FeCo3Ni2 [P3m1] was studied in PBEsol, where its elastic constant C13 equals 120.0 GPa, its elastic constant C33 equals 421.0 GPa, its elastic constant C44 equals 70.04 GPa, its largest spin moment on one atom equals 2.244 μB, its Poisson's ratio (Hill average) equals 0.316 and its longitudinal speed of sound in a polycrystal equals 6.055 km/s.